monoclinic CrSbS4 (C2/m) was studied in r²SCAN+rVV10 shifted to the HSE06 gap, where its refractive index n (λ → ∞) equals 3.02, its optical permittivity ε_opt equals 9.14, its 589 nm refractive index equals 3.68, its birefringence in the long-wavelength limit equals 0.473, its birefringence Δn at 589 nm equals 1.508 and its threshold energy for direct absorption of 1 per micrometer equals 1.67 eV.
Within r²SCAN shifted to the HSE06 gap, RbLaF4 (P4/mmm) is found to have a refractive index n (λ → ∞) of 1.48, an optical permittivity ε_opt of 2.20, a 589 nm refractive index of 1.49, a birefringence in the long-wavelength limit of 0.010, a birefringence Δn at 589 nm of 0.010 and a V-number of 95.
Within r²SCAN+U shifted to the HSE06 gap, NaCe2Br6 (P-31m) is found to have a refractive index n (λ → ∞) of 2.24, an optical permittivity ε_opt of 5.01, a 589 nm refractive index of 1.90, a birefringence in the long-wavelength limit of 0.982, a birefringence Δn at 589 nm of 0.125 and a threshold energy for direct absorption of 1 per micrometer of 0.80 eV.
Within r²SCAN+U shifted to the HSE06 gap, triclinic LaBi3Ni4O12 (P1) is found to have a refractive index n (λ → ∞) of 2.62, an optical permittivity ε_opt of 6.86, a 589 nm refractive index of 2.94, a birefringence in the long-wavelength limit of 0.142, a birefringence Δn at 589 nm of 0.685 and a threshold energy for direct absorption of 1 per micrometer of 1.77 eV.
Within r²SCAN+U shifted to the HSE06 gap, NiB4O7 (Cmcm) is found to have a refractive index n (λ → ∞) of 1.74, an optical permittivity ε_opt of 3.04, a 589 nm refractive index of 1.76, a birefringence in the long-wavelength limit of 0.024, a birefringence Δn at 589 nm of 0.025 and a V-number of 85.
C7H10F6O3 (P21) was studied in r²SCAN+rVV10 shifted to the HSE06 gap, where its refractive index n (λ → ∞) equals 1.48, its optical permittivity ε_opt equals 2.18, its 589 nm refractive index equals 1.49, its birefringence in the long-wavelength limit equals 0.007, its birefringence Δn at 589 nm equals 0.007 and its V-number equals 94.
CdH3SI3 (Pm) was studied in r²SCAN shifted to the HSE06 gap+SOC, where its refractive index n (λ → ∞) equals 2.01, its optical permittivity ε_opt equals 4.02, its 589 nm refractive index equals 2.10, its birefringence in the long-wavelength limit equals 0.129, its birefringence Δn at 589 nm equals 0.155 and its V-number equals 13.
BaLaFeO4 (I4mm) was studied in r²SCAN+U shifted to the HSE06 gap, where its refractive index n (λ → ∞) equals 2.14, its optical permittivity ε_opt equals 4.60, its 589 nm refractive index equals 2.22, its birefringence in the long-wavelength limit equals 0.035, its birefringence Δn at 589 nm equals 0.035 and its V-number equals 22.
Within r²SCAN shifted to the HSE06 gap, tetragonal NaBa4Al2B8O18Br3 (P4_2nm) is found to have a refractive index n (λ → ∞) of 1.71, an optical permittivity ε_opt of 2.91, a 589 nm refractive index of 1.73, a birefringence in the long-wavelength limit of 0.011, a birefringence Δn at 589 nm of 0.011 and a V-number of 53.
Within r²SCAN+rVV10 shifted to the HSE06 gap, rhombohedral UI2F (R3m) is found to have a refractive index n (λ → ∞) of 2.14, an optical permittivity ε_opt of 4.58, a 589 nm refractive index of 2.37, a birefringence in the long-wavelength limit of 0.051, a birefringence Δn at 589 nm of 0.331 and a threshold energy for direct absorption of 1 per micrometer of 2.16 eV.
Within r²SCAN+rVV10 shifted to the HSE06 gap, TlScIn2Br6 (R-3) is found to have a refractive index n (λ → ∞) of 2.14, an optical permittivity ε_opt of 4.58, a 589 nm refractive index of 2.26, a birefringence in the long-wavelength limit of 0.020, a birefringence Δn at 589 nm of 0.019 and a V-number of 12.
triclinic C11H12Br2N2Pd (P-1) was studied in r²SCAN+rVV10 shifted to the HSE06 gap, where its refractive index n (λ → ∞) equals 1.92, its optical permittivity ε_opt equals 3.68, its 589 nm refractive index equals 2.01, its birefringence in the long-wavelength limit equals 0.305, its birefringence Δn at 589 nm equals 0.371 and its threshold energy for direct absorption of 1 per micrometer equals 2.69 eV.